Simulation summary

PBEsol run on a 5-atom Au cluster on bare Si(100), with buckled dimers (p(2×2)), unreacted with the surface (remark: the same calculation in r2SCAN+rVV10 missed its lab check) finished: energy of the heaped or upright form less the flat-lying form = 1.21 eV
RPBE run on B2H6 adsorbate on the Ti-terminated face of bare TiN(111), coverage 1.08 per nm², reacted: split into 2 × BH2 (on Ti) and 2 × H (on Ti), 4 B-H bonds opened (remark: may include a change of the slab's magnetic state; the slab's magnetism is unchecked) finished: shortest bond from adsorbate B to surface Ti = 2.11 angstrom
ωB97X-D3(BJ) run on gaseous C2F6⁺, doublet, cation of: hexafluoroethane finished: energy of zero-point vibrations = 0.783 eV, lowest harmonic wavenumber ν̃_min = 19 cm^-1, maximum harmonic vibrational wavenumber = 1506 cm^-1
r²SCAN run on interstitial Co in amorphous HfO2, charge +2, Fermi level at mid-gap, mean over cells' lowest sites (remark: not checked against measurements; a learned potential made the glass) finished: incorporation energy with respect to bulk Co = 0.80 eV, solution energy (atomic Co reference) = -3.83 eV
RPBE ΔSCF on r2SCAN+rVV10 geometries run on clean W(110) surface, C atom (in C2H6N; bonded to 3 H and N; one of 2 alike) of the adsorbed product of the step Hf(NMe2)4 → Hf(NMe2)3* + NMe2*, coverage 0.88 per nm² (remark: not checked against measurements; the product may have lower forms) finished: ΔBE(C 1s) vs. C bonded to 3 H and N in Hf(NMe2)4(g) after adding Φ of the adsorbate-free surface = -0.92 eV
LDA run on Hf-substituted perovskite BaTiO3 (6 Hf on Ti sites per 8 formula units), one quasi-random cell, stress-free, space group Pmc21, pseudocubic axes a ≤ b ≤ c, single domain at 0 K and fixed strain (remark: not checked against measurements; the cell is polar, so this may be a frozen ferroelectric's response; its symmetry isn't settled) finished: effective dielectric constant along the a axis over a ±1 MV/cm field range = 66.1, field-induced polarization along a at 1 MV/cm = 5.76 μC/cm2, energy-storage density W at E = 1 MV/cm (E ∥ a) = 2.80 J/cm³
HISS run on V_O near the interface of m-HfO2 (001) over amorphous SiO2, 1.9 Å into the amorphous SiO2 from interface 2, at a site bonded to 2 Si (remark: one site in one model; a nearby site is lower; a lower state of another sort isn't counted; the same calculation in HSE06 missed its lab check) finished: CTL (+2/0) relative to the m-HfO2 VBM = 3.13 eV
optB88-vdW//rev-vdW-DF2 run on *Ru(C2H5) + *O → *Ru(CH3CH) + *OH on Ru(0001) (remark: the same calculation in rev-vdW-DF2 missed its lab check) finished: Ea relative to separately adsorbed reactants = 1.42 eV
ωB97M-V/C-PCM//B3LYP-D4 run on the aqueous cleavage of the Si-H bond of Si(SiH3)(OH)2-H (a cluster model of silicon) by water, 3 further explicit waters, in pure water, associative path (remark: this method missed its lab check; the change with temperature is unreliable) finished: decadic logarithm of the Eyring–Polanyi rate per bond in s⁻¹ at 80 °C in neat water = -3.4, decadic logarithm of the Eyring–Polanyi rate per bond in s⁻¹ at 160 °C in neat water = -2.0
RPBE ΔSCF on r2SCAN+rVV10 geometries run on clean Rh(111) surface, Mo atom (in MoO2; bonded to 2 O, and to 3 Rh of the surface) of the adsorbed product of the step MoO2Cl* → MoO2* + Cl* (earlier: MoO2Cl2 dissociates at its bond to Cl), coverage 1.01 per nm² (remark: its lab check passed, but had no case like this; its calibration, in a metal, may not carry over; the product may have lower forms; less sure for a transition metal in a compound) finished: EB(Mo 3d5/2) (EF = 0, calibrated to one experimental line) = 228.78 eV
DD-RSH-CAM run on 2H-WSe2 in P63/mmc, O on Se's site finished: only thermodynamically stable charge state = 0.00 e
r²SCAN run on NiBi3 in Pnma, r2SCAN structure, axes b < a < c (remark: without dispersion, so weakly bound layers or chains may lie too far apart) finished: ⟨vF⟩ = 4.75 ×10⁵ m/s
harmonic transition-state theory on RPBE//rev-vdW-DF2 run on bond scission of adsorbed SiHF2 that gives SiHF* and F* on iridium (111) finished: log10 k_fwd (s⁻¹) at 200 °C = -3.7, log10 k_fwd (s⁻¹) at 300 °C = -1.0, log10 k_fwd (s⁻¹) at 400 °C = 1.0, lg(k_rev/s⁻¹) at 300 °C, site-normalised, unit coverages = 8.7
B2GP-PLYP-D3(BJ)//ωB97X-D3(BJ) run on gaseous HfI3, name: hafnium triiodide (remark: not checked against measurements; a ground state's spin is unsure; probably a little low, as the bonds to iodine come out too short) finished: vertical detachment energy (VDE) of the anion = 1.45 eV
transition-state theory on RPBE//r2SCAN+rVV10 run on amorphous SiO2 surface bearing 4.1 OH groups per nm², reaction O-Si(OEt)3* + H2O → O-Si(OH)(OEt)2* + EtOH (co-reactant's ligand exchange; following O-H* + Si(OEt)4 → O-Si(OEt)3* + EtOH; the grafted Si is bonded to one O of the surface), 1.45 nm² cell (remark: r2SCAN+rVV10 missed its lab check on barriers; a higher saddle may lie on the way; a lower path may exist; one patch of a glass that a learned potential made) finished: log10 r (r in s⁻¹ per free site), from the gas phase at 1 Torr and 100 °C = -13.5, log10 r (r in s⁻¹ per free site), from the gas phase at 1 Torr and 200 °C = -10.4, log10 r (r in s⁻¹ per free site), from the gas phase at 1 Torr and 300 °C = -8.4, log10 r (r in s⁻¹ per free site), from the gas phase at 1 Torr and 400 °C = -7.0
scalar-relativistic MP2 run on an isolated pair of neutral Zn and Pt atoms, lowest electronic state found, head-on collision, by centre-of-mass energy (remark: not checked against measurements; lacks spin-orbit coupling, which matters here) finished: closest-approach distance at 1 eV = 1.808 angstrom, closest-approach distance at 3 eV = 1.725 angstrom, closest-approach distance at 10 eV = 1.570 angstrom, closest-approach distance at 30 eV = 1.371 angstrom, closest-approach distance at 100 eV = 1.120 angstrom
r²SCAN run on Zn at the Σ5 (210)[001] symmetric tilt boundary in body-centred cubic Mo, 1.13 solute atoms per nm² (remark: this method missed its lab check) finished: strongest-binding-site segregation energy, relative to the most stable site in bulk Mo (negative if bound) = -0.63 eV
LDA run on TiO2 (rutile phase, 8-f.u. supercell, 1 Ti replaced with Hf), (110) film at +2% biaxial strain, space group Cm, the ideal rutile cell's axes a ≤ b (remark: not checked against measurements; functionals disagree on whether it's polar; for one orientation of the dopants; its symmetry isn't settled; undoped rutile TiO2 comes out much too soft; includes local shifts around the defects) finished: mean Ti polar displacement ⟨ua⟩ = 0.004 angstrom, b component of the average Ti polar displacement = 0.004 angstrom, mean Ti polar displacement along the c axis = 0.011 angstrom
ωB97M-V//ωB97X-D3(BJ) run on gas-phase dissociation InMe(NMe2)2⁻ → InMe(NMe2)⁻ + NMe2 (remark: not checked against measurements) finished: fragmentation energy at 0 K = 1.41 eV
rev-vdW-DF2 run on SiClOC(CH3)(CHC(CH3)(O)) on the Si-terminated NiSi2(111) surface finished: shortest O–Si bond length between adsorbate and surface = 1.70 angstrom, shortest C–Si bond length between adsorbate and surface = 2.02 angstrom, shortest Si–Ni bond length between adsorbate and surface = 2.29 angstrom, shortest Si-Si bond length at the adsorbate/surface interface = 2.32 angstrom, maximum C-C bond length within the adsorbate = 1.53 angstrom, longest C-O bond length in the adsorbate = 1.45 angstrom
r2SCAN+rVV10 run on clean (001) face of HfO2 in the monoclinic phase, O atom (in OH; bonded to H, and to 2 Hf of the surface) of reacted H2O (split into OH (on Hf) and H (on O)), coverage 0.95 per nm² (remark: the surface is metastable, as it has a lower form; other products may be lower) finished: bonded O–H distance = 0.96 angstrom, shortest O–Hf_surf bond distance = 2.13 angstrom, longest O–Hf bond length to the surface = 2.21 angstrom, vertical distance above the highest heavy atom of the adsorbate-free surface = 0.2 angstrom
ωB97M-V/SMD//B3LYP-D4 run on SiF-Si bond cleavage on model Si(111) (corner of a Si10 cage, H caps, etchant: HF2⁻, solvent: water), 3 further explicit waters, etchant at 1 mol/L, associative path (remark: this method missed its lab check; no saddle was found, so a constrained structure stands in for it) finished: ΔG_TS2 (Si-Si breaking, T = 25 °C, relative to the free reactants) = 72.5 kJ mol⁻¹
r²SCAN run on ZrO2 (polar orthorhombic, No. 29) doped with Sc and Nb on 6.25% and 6.25% of the cation sites respectively, stress-free, one quasi-random Zr28Sc2Nb2O64 cell, uniform polarization reversal with oxygen crossing the cation planes, through Pbcm (remark: not checked against measurements) finished: ferroelectric switching barrier = 134.6 meV per formula unit, relative energy of the reversed state (initial state = 0, dopants not redistributed) = 1.0 meV per formula unit, c-axis spontaneous polarization, half the polarization change on switching = 68.3 μC/cm2
r2SCAN+rVV10 run on Pt adatom on Ag(111) (remark: this method missed its lab check on metal adatoms) finished: Eb of the adatom relative to the free atom (negative = bound) = -4.042 eV
r2SCAN+rVV10 run on tetragonal (P42/nmc) HfO2 with Si on 3.12% of the cation sites and uncompensated vacancies on 3.12% of the O sites, stress-free, one quasi-random Hf31SiO62 cell finished: ρ = 10.416 g/cc
r²SCAN run on ZrO2, tetragonal, S.G. P42/nmc, cation sites 6.25% Al and 3.12% W, stress-free, one quasi-random Zr29Al2WO64 cell (remark: not checked against measurements; the tetragonal cell is distorted, and is tetragonal only on average) finished: shortest lattice parameter of the pseudocubic cell = 5.075 angstrom, middle pseudocubic lattice parameter = 5.081 angstrom, longest cell edge in the pseudocubic setting = 5.271 angstrom
ωB97M-V//r2SCAN+rVV10 run on hydroxylated α-Al2O3(0001) with 15.3 bridging OH/nm², reaction O-AlMe2* + H2O2 → O-AlMe(OMe)* + H2O (oxidant's insertion; following O-H* + AlMe3 → O-AlMe2* + CH4; the grafted Al is bonded to one O and one OH of the surface), 1.37 nm² cell (remark: not checked against measurements) finished: reactant adsorption energy (negative if bound) = -0.76 eV, E_rxn (separated products vs. separated reactants) = -4.08 eV, energy of the separated products relative to the separated reactants, at the best site found = -4.21 eV, product-complex energy relative to the separated reactants (products adsorbed, not yet desorbed) = -4.77 eV, desorption energy of the gas-phase product = 0.69 eV
PBEsol run on IrAl in Pm-3m, randomly placed Ir vacancies, 2.8 per 100 lattice sites, or 6% of the Ir sites finished: typical Ir–Ir nearest-neighbor distance = 2.96 angstrom, typical shortest Ir–Al distance for each Ir atom = 2.57 angstrom, typical Al–Al nearest-neighbor distance = 2.96 angstrom
RPBE run on N at the Rh/TiN coincidence phase boundary with (111) planes facing each other and Ti-terminated TiN, one solute atom per 1.00 nm², matched at 16:13 surface cells, rotated by 13.9°, TiN strained by -0.4% and -0.4% (remark: the same calculation in r2SCAN missed its lab check; an idealized interface, with no sites tried inside the TiN; the conductor would break within itself first) finished: change in Griffith work of interfacial separation per solute atom (Rice-Wang, negative if embrittling), solute on the rhodium fracture surface = -0.32 eV
r²SCAN run on amorphous In-Ga-Zn-O (In:Ga:Zn = 3:1:1), In atom (bonded to 6 O; 3.77 Å from the defect) at an O vacancy holding one H (charge -1; as H on metal; the missing O was bonded to 2 In and 1 Ga; nearest metals Ga at 1.9 Å, In at 2.2 Å, In at 2.5 Å, In at 3.5 Å and In at 3.7 Å) (remark: not checked against measurements; a learned potential made the glass; it may ionize in a larger cell; metals trap two of the electrons, and in HSE06 such forms are almost never as stable as charge +1; without the cell's charged background, about 0.2 eV higher per unit of positive charge; with the core hole its sign may differ) finished: initial-state contribution to the In 1s binding energy shift from the average over In atoms in the defect-free film = 0.06 eV, change in the atom's initial-state In 1s binding energy on introducing the defect = -0.17 eV
HSE06 on r2SCAN geometries run on amorphous In-Ga oxide (In:Ga = 1:1), In atom (with a share of the trapped electrons; neighbours O at 2.11, 2.15 and 2.20 Å; nearest metal Ga at 2.62 Å; 1.71 Å from the defect) at an O vacancy (charge 0; the missing O was bonded to 2 In and 1 Ga; nearest metals Ga at 1.5 Å, In at 1.7 Å, In at 2.7 Å, Ga at 3.1 Å and Ga at 3.2 Å) (remark: such values missed their lab check, which had only other elements; a learned potential made the glass) finished: indium-115 quadrupolar coupling C_Q = -306 MHz, electric-field-gradient (EFG) asymmetry η = 0.31
HSE06 on r2SCAN geometries run on amorphous In-Ga-Zn-O (In:Ga:Zn = 2:1:1), O atom (bonded to 2 In and 2 Zn at 1.97 to 2.24 Å), defect-free, quenched sample 1 (remark: such values missed their lab check; a learned potential made the glass; the sign means little, as η is near 1) finished: ¹⁷O quadrupole coupling constant (C_Q) = -2.09 MHz